First-principles data

Calculations on PbTiO3 (space group P21/m) (+3% biaxial strain in the (100) plane, other dimensions held) with hybrid DFT (HSE06) yield a calculated energy gap of 4.20 eV.
Calculations on 2H-VS₂ with BEEF-vdW yield a D(E) averaged from about 0.2 eV below to about 0.2 eV above EF of 0.334 states/eV per atom, a spin polarization near EF of -67.47 % and a maximum spin magnetic moment on a single atom of 0.923 μ_B.
With DFT (PBEsol), we obtain for Pd2AgAl (space group P4/mmm) an average volume per atom of 14.7 Å³/atom.
Calculations on HfNbCSi (space group Pmn2₁, #31) with DFT (r2SCAN) (remark: doubtful: it includes the strain energy of another functional's geometry) yield a formation energy per atom of -0.52 eV/atom.